Mg2AgAlTe4 [#121] / r²SCAN / me* 0.17 m_0
MgTiAuCu [#216] / GGA-PBEsol / wavenumber of the lowest-lying optical phonon at the Brillouin zone centre (negative if imaginary) 91.97 cm⁻¹ / electron-phonon mass enhancement parameter λ 0.354 / electron mean free path at 300 K 4.867 nm
ZrNi2As2 [#164] / PBEsol+DMFT / largest lasting magnetic moment of any d shell in the paramagnetic regime 0.074 μB / largest instantaneous d-shell moment m_inst 0.996 μB / quasiparticle mass renormalization 1.245
Ag2CO3 [#11], -0.75% (010) biaxial strain / PET-OMat-S+D3(BJ) (machine-learned potential) / wavenumber of the lowest-lying optical phonon at the Brillouin zone centre (negative if imaginary) 20.38 cm⁻¹